tetragonal LaTaNbIr$_{2}$ intermetallic [I$\bar{4}$m2]
functional: r2SCAN meta-GGA
ρλ along the worst axis: 21.3 ×10⁻¹⁶ Ω m²